Within r2SCAN on a learned potential's geometries, a single Ar atom inserted into amorphous WSi₂ (averaged over the simulated samples) (remark: a learned potential made the glass; too high, as those sites weren't relaxed in DFT) is found to have a median excess energy of the other sites over the most stable one of 3.64 eV.

Within r2SCAN on a learned potential's geometries, an extra C atom in amorphous W36Si14N50 (mean over cells) (remark: a learned potential made the glass; too high, as those sites weren't relaxed in DFT) is found to have a median excess energy of the other sites over the most stable one of 3.47 eV.